Simulation summary

- BiAuRb2 (Cmcm, No. 63): PET-OMat-S (machine-learned potential) (remark: without LO-TO splitting) ω_max(Γ) 138 cm⁻¹
- WMg3O6 (R3, No. 146): MACE-MPA-0 (machine-learned potential) (remark: without LO-TO splitting) ω_max(Γ) 777 cm⁻¹
- Cu2Ag2Pt3 (C2/m, No. 12): EAM (force field) (remark: without LO-TO splitting) ω_max(Γ) 214 cm⁻¹
- FeBi2TiO6 (R3, No. 146): DFT-PBEsol (remark: without LO-TO splitting) ω_max(Γ) 617 cm⁻¹
- Cu2PdK2Cl8 (C2/m, No. 12): DFT-PBEsol (remark: without LO-TO splitting) ω_max(Γ) 355 cm⁻¹
- Sc2Si4O11 (P-1, No. 2): MACE-MPA-0+D3(BJ) (machine-learned potential) (remark: without LO-TO splitting) ω_max(Γ) 1024 cm⁻¹
- GaZr4Si (I422, No. 97): DFT-HSE06 (remark: without LO-TO splitting) ω_max(Γ) 306 cm⁻¹
- Al4InN2Sb3 (R3m, No. 160): SevenNet-0 (machine-learned potential) (remark: doubtful: it relaxed to a cell whose proportions differ from the given one's by over 8%; without LO-TO splitting) ω_max(Γ) 637 cm⁻¹